The (100) surface plane of hafnium palladium silicide (HfPd₂Si₂) (I4/mmm) (5.8 Å thick) was studied in vdW-DF3-opt1, where its DOS near EF (about ±0.2 eV) equals 0.668 states/eV per atom.

Within PBEsol, the (110) surface plane of Ta-Co-Al compound TaCo₄Al₅ (P4/mmm) (6.0 Å thick) is found to have a DOS near EF (about ±0.2 eV) of 0.913 states/eV per atom.

A film, in (110) orientation, of Ir-Rh compound IrRh₄ (parent-cubic {210} orientation, thickness of about 8 Å, with replacement of the outermost rhodium by platinum) was studied in r2SCAN, where its DOS near EF (about ±0.2 eV) equals 1.345 states/eV per atom.

The (0001) surface of Sc4Ir2Rh (R-3m) (7.3 Å film) was studied in PBEsol, where its DOS near EF (about ±0.2 eV) equals 0.587 states/eV per atom.

Within r²SCAN+SOC, the (110) surface plane of Ta-Mo compound TaMo₈ (I4/mmm) (13.3 Å thick) is found to have a DOS near EF (about ±0.2 eV) of 0.707 states/eV per atom.

Within r2SCAN, a film, in (100) orientation, of gold indium gallium antimonide (Au₃InGaSb) (≈8-Å-thick layer with the outermost In substituted by Cd, indices in the ordered crystal's lattice basis) is found to have a DOS near EF (about ±0.2 eV) of 0.235 states/eV per atom.

Within PBEsol, the (100) surface plane of V-Ni compound VNi₃ (Pmmn) (8.1 Å thick) is found to have a DOS near EF (about ±0.2 eV) of 0.901 states/eV per atom.

Within HSE06, the (101̄0) surface plane of Mg-Rh-Pt-Au compound Mg₄Rh₂PtAu (R3̄m) (5.1 Å thick) is found to have a DOS near EF (about ±0.2 eV) of 0.358 states/eV per atom.